{"compound": "AlB2N3", "space_group": "Pm", "system": "V_Al^× (site 1 of 2), pure-element reservoirs, 48-atom supercell", "method": "r2SCAN+D4", "remark": "doubtful: it includes the strain energy of another functional's geometry", "formation enthalpy [eV]": 7.19}
{"compound": "Al2Ca2Se5", "space_group": "P-3m1", "system": "Se_i^×, pure-element reservoirs, 36-atom supercell", "method": "DFT-LDA", "remark": "doubtful: it includes the strain energy of another functional's geometry", "formation enthalpy [eV]": 0.98}